DFT results

- diamond cubic Si (Fd-3m), N on Si's site next to Sn on Si's site, charge -1, Cs but nearly C3v symmetry, local vibrational mode: the highest of 2: PBEsol at r2SCAN's lattice harmonic vibrational frequency (64-site supercell, single k-point) 664 cm-1
- (101) facet of SiO2 (α-cristobalite) terminated by NH2 at an areal density of 4.9 nm⁻², band of the antisymmetric Si-C stretch of CH3 bonded to Si (mixed with the rock of CH3 bonded to Si; symmetric Si-N stretch of NH bonded to two Si; the higher in wavenumber of 2 such; one mode per cell) at the reacting site after the step N-H* + SiMe3(NMe2) → N-SiMe3* + HNMe2, cell area 1.6 nm²: rev-vdW-DF2 (remark: such values missed their lab check in r2SCAN+rVV10; one of several forms of this termination; the product may have lower forms) harmonic frequency 706 cm-1